Calculated properties

Calculations on CuAl (#38) with SevenNet-l3i5 (machine-learned potential) yield a formation enthalpy of -0.05 eV/atom. Experiment gives CuAl (C2/m) a formation enthalpy of -9.8 kcal/mol, or -0.212 eV/atom (298 K).

Calculations on Be$_{2}$Zr (#191) with PBEsol yield a formation enthalpy of -0.16 eV/atom.

Calculations on ZnRh$_{2}$NiC (#123) with MACE-MPA-0 (machine-learned potential) yield a formation enthalpy of -0.11 eV/atom.

With vdW-DF, we obtain for IrCoSi$_{2}$ (#31) (remark: doubtful: it includes the strain energy of another functional's geometry) a formation enthalpy of -0.39 eV/atom.

Calculations on Mn$_{2}$FePt$_{9}$ (#164) with optB88-vdW (remark: doubtful: it includes the strain energy of another functional's geometry) yield a formation enthalpy of -0.27 eV/atom.

Calculations on TiPtRhZn (#119) with mBEEF (remark: doubtful: it includes the strain energy of another functional's geometry) yield a formation enthalpy of -0.92 eV/atom.

Calculations on NbWSSe3 (P3m1) with rVV10 yield a formation enthalpy of -0.72 eV/atom.

Calculations on CsTaTeO$_{6}$ (#149) with r2SCAN+rVV10 yield a formation enthalpy of -2.10 eV/atom.

With r2SCAN, we obtain for Sc5Co4Cu (P4/mmm) a formation enthalpy of -0.26 eV/atom.

With PET-MAD-S 1.6 (machine-learned potential), we obtain for CuCd$_{2}$GaS$_{4}$ (#82) a formation enthalpy of -0.78 eV/atom.

Calculations on CdGaAsS (#160) with MACE-MPA-0 (machine-learned potential) yield a formation enthalpy of -0.48 eV/atom.

Calculations on Al$_{5}$N$_{2}$As$_{3}$ (#44) with r2SCAN yield a formation enthalpy of -0.75 eV/atom.